Simulation summary

At the DFT-r2SCAN level, MgAg2SiTe4 (I-42m) (-1% biaxial strain in the (100) plane) shows a calculated electronic band gap of 1.0 eV.
According to DFT-HSE06, MgSrNH (#160) has a calculated electronic band gap of 2.6 eV.
At the DFT-HSE06 level, BaAgAl2Si (Imm2) (on the lattice of BaMgAl2Si) shows a calculated electronic band gap of 0.0 eV.
At the DFT-PBEsol level, ordered In0.25Ga0.75P0.5As0.5 (#160) (+3.38% [0001]/[1-100] shear strain) shows a calculated electronic band gap of 0.2 eV.
At the evGW0@r2SCAN level, In5AlP4As2 (P3m1) (+1.6% biaxial strain in the (0001) plane) shows a calculated electronic band gap of 1.2 eV.
According to r2SCANh, Zn2SnO4 (Imma) has a calculated electronic band gap of 1.4 eV.
When In0.25Ga0.75As (alloy, F-43m) is measured, the band gap is 1.18 eV (film, strained on GaAs, optical measurement). At the HISS level, ordered In0.25Ga0.75As (#25) (+1% biaxial strain parallel to (010), zero out-of-plane strain) shows a calculated electronic band gap of 1.3 eV.
In the lab, Nb2O5 (phase not stated) shows a band gap of 3.4 eV (n-type). At the DFT-HSE06 level, R-Nb2O5 (C2/m) (-2% uniaxial strain along [010]) shows a calculated electronic band gap of 3.8 eV.
At the M08-HX level, LaBN2 (#166) ((10-10) plane strained biaxially by -2.25%) shows a calculated electronic band gap of 5.3 eV.
At the DFT-HSE06 level, ZrTe (#225) shows a calculated electronic band gap of 0.0 eV.
According to DFT-r2SCAN, ordered Cd0.5Hg0.5Te (#26) has a calculated electronic band gap of 0.3 eV.
According to PBE0, Zn5HgSe6 (#156) (at the lattice parameters of HgZn5S6) has a calculated electronic band gap of 2.4 eV.
According to revPBE0, InAl2GaBAs5 (Cm) (+3% biaxial strain in the (001) plane, other dimensions held) has a calculated electronic band gap of 1.9 eV.
At the DFT (LDA) level, Al4GaBAs6 (#8) shows a calculated electronic band gap of 0.6 eV.
According to PBE0, ZnHg2SnTe4 (#160) has a calculated electronic band gap of 1.4 eV.
At the PBE0 level, ordered AlP0.25As0.75 (#115) shows a calculated electronic band gap of 2.8 eV.